Simulation summary

1. C9H6CrO3 [P21/m], at 2 GPa: TASK average electron effective mass 2.87 m₀
2. monoclinic Tl2HgSnS4 [C2, #5]: TASK average electron effective mass 0.54 m₀
3. triclinic AlAsSSe3 [P1, #1]: TASK average electron effective mass 0.74 m₀
4. orthorhombic Y3GaO6 [Cmc2_1, #36], uniaxial strain ε = +1.6% along [100]: HSE06 average electron effective mass 0.46 m₀
5. PtS [P42/mmc], -1.5% biaxial strain in the (001) plane: rSCAN average electron effective mass 1.08 m₀
6. cubic NaScRuH6 [F-43m, #216]: PBEsol average electron effective mass 0.75 m₀
7. tetragonal Pb5S2SeTe2 [I4mm, #107], biaxially strained by +0.8% in the (110) plane: PBEsol average electron effective mass 0.69 m₀
8. monoclinic GePtS3Se [Pm, #6]: SCAN+rVV10 average electron effective mass 0.80 m₀
9. HfZrSeO5 [Pm], -1.5% uniaxial strain along [010], other dimensions held: rev-vdW-DF2 average electron effective mass 0.54 m₀
10. C10H4N2S2 [P-1], -1% biaxial strain in the (010) plane: rVV10 (remark: doubtful) average electron effective mass 1.97 m₀
11. orthorhombic AuS2I [C222_1, #20]: rev-vdW-DF2 average electron effective mass 0.58 m₀
12. monoclinic CsNa2TaSe3O [Cm, #8]: LAK average electron effective mass 1.33 m₀
13. rhombohedral NaAlAg2Cl6 [R3, #146], P = 6 GPa: LDA average electron effective mass 0.33 m₀
14. monoclinic Ge8Cd2SeS5Te4 [Cm, #8]: r2SCAN (remark: doubtful) average electron effective mass 0.28 m₀
15. rhombohedral RbNa2Li3P2 [R-3m, #166]: TASK (remark: doubtful) average electron effective mass 0.48 m₀
16. monoclinic C6F4Br2 [P2_1/c, #14], in the C6F4I2 lattice: optB88-vdW average electron effective mass 0.72 m₀
17. gamma-TeO2, shear strain of +2.25% between the [010] and [100] directions: TM average electron effective mass 0.73 m₀
18. tetragonal Ag3CuAl4Te8 [P-4, #81]: WC average electron effective mass 0.11 m₀
19. Ga2STe2 [Imm2], -0.75% biaxial strain in the (100) plane: HLE17 average electron effective mass 0.23 m₀
20. wolframite-type GaTaO4 [P2/c], +3% biaxial strain in the (001) plane, other dimensions held: SG4 average electron effective mass 0.91 m₀
21. rhombohedral CdGa4P4Se [R3m, #160]: PBEsol average electron effective mass 0.10 m₀
22. orthorhombic Al2NbVO8 [Pmma, #51], biaxially strained by +2.4% in the (001) plane: PBEsol (remark: doubtful) average electron effective mass 4.03 m₀
23. orthorhombic C13H16Ru [P2_12_12_1, #19]: HLE17 average electron effective mass 5.58 m₀
24. trigonal Cd2Mg4S3Se3 [P3m1, #156]: HSE06 average electron effective mass 0.21 m₀
25. rhombohedral Al4C3 [R-3m], +3.6% shear strain between [1-100] and [11-20]: rMGGAC (remark: doubtful) average electron effective mass 0.36 m₀
26. triclinic Cs2SnPbSe6 [P1, #1], biaxially strained by -1% in the (001) plane: HSE06 (remark: doubtful: it relaxed to a cell whose proportions differ from the given one's by over 8%) average electron effective mass 0.76 m₀
27. monoclinic C6H14Se5 [C2, #5], P = 3 GPa: rVV10 average electron effective mass 0.85 m₀
28. orthorhombic MnGeO2 [Cmc2_1, #36], biaxially strained by -2% in the (010) plane: r2SCAN+rVV10 average electron effective mass 0.82 m₀
29. GeS2 [P42/nmc], at 1 GPa: mTASK average electron effective mass 0.30 m₀
30. monoclinic YAlN2 [C2/m, #12]: PBEsol (remark: doubtful) average electron effective mass 0.35 m₀
31. cubic SiH4 [I-43m, #217], P = 1 GPa: r2SCAN average electron effective mass 0.82 m₀
32. monoclinic CuBS2 [P2_1, #4], uniaxial strain ε = +0.75% along [001]: r2SCAN average electron effective mass 0.89 m₀